Calculated properties

PBE+U run on Co2WMoO8 in C2/m finished: net spin moment = 0.5 Bohr magnetons per atom
PBE run on Mn3GaN in Pm-3m finished: net spin moment = 0.6 Bohr magnetons per atom